## amorphous InGaZnO4, O atom (neighbours Ga at 1.84 Å (which has 4 O), Zn at 1.86 Å (4 O), In at 2.21 Å (6 O); 2.34 Å from the defect) at an O vacancy holding one H (charge +1; as H on metal; the missing O was bonded to 1 In and 2 Ga; nearest metals Ga at 1.9 Å, Ga at 2.1 Å, In at 2.3 Å, Zn at 2.8 Å and Zn at 3.1 Å)
LAK on r2SCAN geometries results
remark: such values missed their lab check; a learned potential made the glass; includes a lasting rearrangement of the glass
¹⁷O quadrupolar coupling constant C_Q: 4.37 MHz
quadrupole asymmetry parameter η: 0.21